Formula	Symmetry	Method	Result
Sc2Hf2CN3	R-3m, rhombohedral	r2SCAN meta-GGA	shear modulus G 187 GPa; Young's modulus 442 GPa
FeGaBSe4	I-4, tetragonal	r2SCAN meta-GGA	calculated band gap E_g 0.54 eV